Au_{i} in sellaite (magnesium difluoride) was studied in DFT (r2SCAN) (remark: the guest may have taken a host atom's site), where its minimum Au–F interatomic distance in charge state +3 equals 1.90 Å and its minimum Au–F interatomic distance in charge state +2 equals 2.02 Å.
The reaction SbH3(g) → SbH2* + H* (dissociative adsorption; SbH2 goes to the In atom and H to the As atom) at two bonded surface atoms (bare In and bare As) on bare InAs(110) surface (1.57 nm² simulation cell) was studied in transition-state theory on RPBE//r²SCAN+rVV10 (remark: r2SCAN+rVV10 missed its lab check on barriers), where its decadic logarithm of the rate per available site in 1/s, from the gas phase over the barrier, at 1 Torr and 400 °C equals -4.5, its decadic logarithm of the rate per available site in 1/s, from the gas phase over the barrier, at 1 Torr and 550 °C equals -3.1 and its decadic logarithm of the rate per available site in 1/s, from the gas phase over the barrier, at 1 Torr and 700 °C equals -2.2.
Within hybrid DFT (HSE06), the V_{Ga}–S_{As} center in cubic gallium(III) arsenide (charge -1, spin 1/2, about Cs symmetry, nucleus: As with 3 Ga at 2.43 to 2.47 Å, with the most spin, mean of 2 alike) (remark: the isotropic part lacks core polarization; in a test radical the isotropic part was over 25% off the all-electron value) is found to have an A_iso(⁷⁵As) of 406 MHz and an axial hyperfine interaction parameter b for ⁷⁵As (where A∥ = a + 2b) of 90.7 MHz.
a regular Si-Si bond with added NH near the interface of SiO2 on relaxed Si0.25Ge0.75(001) (in the Si0.25Ge0.75, 0.7 Å away from interface 2) was studied in hybrid DFT (HSE06) (remark: one site in one model; shallow levels aren't counted; a lower structure may be missing), where its equilibrium defect charge state across the full band gap of Si0.25Ge0.75 equals 0.00 e.
gaseous Mg(vinyl)Cl (name: chloro(vinyl)magnesium) was studied in binary-encounter-Bethe (BEB) theory on G0W0 levels//ωB97X-D3(BJ) (remark: this method missed its lab check), where its maximum total electron-impact ionization cross section equals 11.7 Å².
a 1T-HfS2-monolayer-supported Mg6 cluster (most favorable adsorption geometry found, cluster unreacted with the surface) was studied in HSE06+D3(BJ)//r²SCAN+rVV10 (remark: the same calculation in r2SCAN+rVV10 missed its lab check; the program warned about an electronic state), where its energy gain per atom on clustering of isolated adatoms (positive if clustering is favorable) equals 0.12 eV.
a vacuum-separated HfO2 (111) slab containing 5 cation planes and constructed from the cubic structure (space group Fm-3m) (with 2 adsorbed H2O per face in a 44 Å² surface unit cell) was studied in r²SCAN+rVV10 (remark: not checked against measurements; the film left that phase as it relaxed, and what it became depends on the search; sensitive to the arrangement of H), where its Δd_1,2/d_bulk (cation layers counted from the higher-vacuum-level face) equals 3.9 %, its Δd_2,3/d_bulk (cation layers counted from the higher-vacuum-level face) equals 3.6 %, its Δd_3,4/d_bulk (cation layers counted from the higher-vacuum-level face) equals 4.0 % and its Δd_4,5/d_bulk (cation layers counted from the higher-vacuum-level face) equals 5.5 %.
A C atom (in C8H26HfN4; bonded to 3 H and N; one of 8 alike) of reacted Hf(NMe2)4 (turned into C8H26HfN4 (with H2 from the slab, on O)) on AlN(0001) with OH (θ = 3/4) and H2O (θ = 1/4) coadsorbed on separate top-layer Al atoms (at a coverage of 1.00/nm²) was studied in r²SCAN on r²SCAN+rVV10 geometries (remark: the slab has an unscreened polarization field; the surface is metastable, as it has a lower form; other products may be lower), where its Bader effective charge of carbon in the ground state equals 0.39 e, its Bader charge of C with the core hole (hole charge included) equals -0.75 e, its adsorbate's uptake of Bader electrons in response to core ionisation (overstates the charge transfer) equals 0.13 and its max–min spread in initial-state C 1s chemical shifts among like atoms equals 0.52 eV.